Calculated properties

Q: What does optB86b-vdW give for SnGeMo2O8 (Imm2) (remark: not the ground state; doubtful: it includes the strain energy of another functional's geometry)?
A: The formation energy per atom is -1.88 eV/atom.

Q: What does PBEsol give for Au₂SbTl (Pm)?
A: The formation energy per atom is -0.03 eV/atom.